First-principles data

Zr2Al (I4/mcm) / r²SCAN / formation energy from the elements: -0.37 eV atom⁻¹
Ti₂NbCu₃ (P-6m2) / PBEsol / formation energy from the elements: 0.15 eV atom⁻¹
TaIrNi (Imm2) / SOGGA (remark: doubtful: it includes the strain energy of another functional's geometry) / formation energy from the elements: -0.42 eV atom⁻¹
CsSnTeS₂ (P1) / optB88-vdW / formation energy from the elements: -0.72 eV atom⁻¹
CuAuCdGeTe₄ (I-4) / PBEsol / formation energy from the elements: -0.10 eV atom⁻¹
Sr₂ScPO₆ (Fm-3m) / r²SCAN / formation energy from the elements: -3.12 eV atom⁻¹
SnGePb4 (P3m1) / PBEsol / formation energy from the elements: 0.27 eV atom⁻¹
SrNi₂As₂ (P-3m1) / TM / formation energy from the elements: -0.55 eV atom⁻¹
Na2CdSiS3Te (Cm) / r2SCAN+SOC / formation energy from the elements: -0.93 eV atom⁻¹
ordered Sn₀.₅Ge₀.₂Si₀.₃ (R3m) / LDA / formation energy from the elements: 0.16 eV atom⁻¹
K₂Al₂P₂S (C2/m) / LAK (remark: doubtful: it includes the strain energy of another functional's geometry) / formation energy from the elements: -0.99 eV atom⁻¹
W₂TiS₅Te (Cm) / LAK (remark: doubtful: it includes the strain energy of another functional's geometry) / formation energy from the elements: -0.84 eV atom⁻¹
MgZn₃S₂Se₂ (Amm2) / PBEsol+D3(BJ) (remark: doubtful: it includes the strain energy of another functional's geometry) / formation energy from the elements: -0.86 eV atom⁻¹
SrSbH (R3m) / PBEsol+D3 / formation energy from the elements: -0.70 eV atom⁻¹
Sn₂SiGe₃ (P3m1) / optB86b-vdW / formation energy from the elements: 0.09 eV atom⁻¹
AgAl₇ (C2/m) / PET-OMat-S (machine-learned potential) / formation energy from the elements: 0.01 eV atom⁻¹
BeCu₂SiTe₄ (I-42m) / PBEsol / formation energy from the elements: -0.10 eV atom⁻¹
WMoCSi (Pmm2) / PET-MAD-S 1.6 (machine-learned potential) / formation energy from the elements: 0.01 eV atom⁻¹
Mg₂ScAg (P4mm) / LDA / formation energy from the elements: -0.17 eV atom⁻¹
ScIrGa₅ (P4/mmm) / MS1 / formation energy from the elements: -0.57 eV atom⁻¹
Pb2Ge7Si (Cm) / MACE-MPA-0 (machine-learned potential) / formation energy from the elements: 0.14 eV atom⁻¹
ZnPbF6 (R-3) / SevenNet-l3i5 (machine-learned potential) / formation energy from the elements: -2.12 eV atom⁻¹
Ba₃Li₂Zn (P4/mmm) / PBEsol / formation energy from the elements: -0.03 eV atom⁻¹
NaAlGeO₄ (I-4) / SCAN+rVV10 / formation energy from the elements: -2.49 eV atom⁻¹
MoRh (P21/m) / SCAN+rVV10 (remark: doubtful: it includes the strain energy of another functional's geometry) / formation energy from the elements: -0.21 eV atom⁻¹
Ca₂LaAgF₈ (I4/mmm) / PBEsol / formation energy from the elements: -3.48 eV atom⁻¹
TiNbP₂ (P-3m1) / HSE06 / formation energy from the elements: -1.13 eV atom⁻¹
Cu₂SnSiO₆ (Pmm2) / PBEsol (remark: not the ground state; doubtful: it includes the strain energy of another functional's geometry) / formation energy from the elements: -1.37 eV atom⁻¹
Cs2KI3 (P-3m1) / HSE06 / formation energy from the elements: -1.72 eV atom⁻¹
Nb₂Mn₃Si (R-3m) / LDA (remark: doubtful: it includes the strain energy of another functional's geometry) / formation energy from the elements: -0.38 eV atom⁻¹
spinel MgIn₂O₄ (Fd-3m) / PBEsol+D3(BJ) / formation energy from the elements: -2.02 eV atom⁻¹
HgBe₂SSe₂ (P3m1) / r²SCAN / formation energy from the elements: -0.64 eV atom⁻¹